DFT results

1. Ba6Zn6ZrS14 (space group I4/mcm): r2SCAN+rVV10 highest lattice vibrational frequency 451 cm-1, first moment of the normalized phonon density of states 175 cm-1, Debye temperature Θ_D based on the mean phonon frequency ⟨ω⟩ 335 K, width of the largest phonon bandgap 13 cm-1, zero-point energy 32.5 meV/atom, specific heat at constant volume at 298 K 0.356 kJ/(kg K)
2. VMnLiF₆ (space group P4₂nm): PBEsol+U (remark: without LO-TO splitting) top zone-centre optical mode 592 cm-1
3. BaS3 (space group P21212), holes: r2SCAN + spin-orbit coupling (remark: The undoped crystal's own electrons and holes change the coefficient by 10 μV/K or more up to 10¹⁸ per cm³ at 900 K, and the second set's often at heavier doping and lower temperature too. Those values hang on the gap, and on giving electrons and holes the same relaxation time. r2SCAN usually makes a gap too narrow. HSE06 gives these bands a gap of 1.98 eV) maximum power factor per unit relaxation time (PF/τ) at 300 K 13 ×10¹⁰ W/(m K² s), maximum power factor per unit relaxation time (PF/τ) at 600 K 20 ×10¹⁰ W/(m K² s), maximum power factor per unit relaxation time (PF/τ) at 900 K 21 ×10¹⁰ W/(m K² s)
4. CrKS₂ (space group R3̄m): r2SCAN vibrational free energy at 50 K 40 meV/atom, vibrational free energy at 100 K 37 meV/atom, vibrational free energy at 200 K 24 meV/atom, vibrational free energy at 298 K 0.0 meV/atom, vibrational free energy at 600 K -114 meV/atom, vibrational free energy at 1000 K -324 meV/atom
5. RuCaO₄ (space group Pbcn), at 600 K: r2SCAN κ_lat (a axis) 1.4 W/mK, b-direction phonon thermal conductivity k_ph 1.3 W/mK, κ_ph ∥ c 1.9 W/mK
6. brannerite-type V₂ZnO₆ (space group C2/m), electrons: HSE06 + spin-orbit coupling Seebeck coefficient (1e+18 cm⁻³ doping, 300 K) -763 uV/K, Seebeck coefficient (1e+19 cm⁻³ doping, 300 K) -565 uV/K, Seebeck coefficient (1e+20 cm⁻³ doping, 300 K) -368 uV/K, Seebeck coefficient (1e+21 cm⁻³ doping, 300 K) -180 uV/K
7. elpasolite ScNaK₂F₆, electrons: r2SCAN + spin-orbit coupling (remark: The electrons are so heavy that they may hop rather than move in bands, which the calculation assumes) Seebeck coefficient (1e+18 cm⁻³ doping, 300 K) -863 uV/K, Seebeck coefficient (1e+19 cm⁻³ doping, 300 K) -665 uV/K, Seebeck coefficient (1e+20 cm⁻³ doping, 300 K) -467 uV/K, Seebeck coefficient (1e+21 cm⁻³ doping, 300 K) -271 uV/K
8. Suzuki-type VLi₆Cl₈: r2SCAN+U highest lattice vibrational frequency 398 cm-1, first moment of the normalized phonon density of states 193 cm-1, Debye temperature Θ_D based on the mean phonon frequency ⟨ω⟩ 370 K, width of the largest phonon bandgap 0 cm-1, zero-point energy 35.9 meV/atom, specific heat at constant volume at 298 K 0.919 kJ/(kg K)
9. SnRhCuSe₄ (space group Imma): r2SCAN Cu phonon band center 113 cm-1, Rh phonon band center 186 cm-1, Sn phonon band center 137 cm-1, Se phonon band center 168 cm-1
10. Zn2SnTe4 (space group P-42m), at 600 K: r2SCAN+rVV10 50% quantile of the κ_L-weighted phonon frequency distribution 34 cm-1, 90% quantile of the κ_L-weighted phonon frequency distribution 64 cm-1
11. TaLaCa₂N₄ (space group Pmn2₁): r2SCAN single-axis rms displacement u_rms (Ca, 0 K) 0.047 Å, single-axis rms displacement u_rms (La, 0 K) 0.035 Å, single-axis rms displacement u_rms (Ta, 0 K) 0.029 Å, single-axis rms displacement u_rms (N, 0 K) 0.058 Å
12. GaCuPt₆ (space group Fm3̄m): PBEsol + spin-orbit coupling bulk resistivity at room temperature 38.0 μΩ cm
13. Cu₄BaS₃ (space group Cmcm): r2SCAN E_above_hull 9 meV/atom, cohesive energy per atom 4.10 eV per atom, calculated density 5.64 g cm⁻³
14. Sn₂GeSi (space group I4̄2d): r2SCAN average energy of the polar longitudinal-optic modes 32 meV
15. perovskite YGaO3 (space group Pnma): r2SCAN fixed-lattice dE_CBM/dT at 300 K -0.30 meV/K, CBM ZPR (fixed lattice) -193 meV, phonon-induced CBM shift at T = 300 K in a fixed cell -238 meV
16. AgRbF₃ (space group I4/mcm), electrons: HSE06 + spin-orbit coupling maximum power factor per unit relaxation time (PF/τ) at 300 K 1.0 ×10¹⁰ W/(m K² s), maximum power factor per unit relaxation time (PF/τ) at 600 K 1.4 ×10¹⁰ W/(m K² s), maximum power factor per unit relaxation time (PF/τ) at 900 K 0.48 ×10¹⁰ W/(m K² s)